## CdLa2SiO6 (space group R-3)
LAK results
calculated smallest direct gap: 4.763 eV

## CdHgSe8Zn6 (space group P-42m)
HSE results
calculated smallest direct gap: 1.801 eV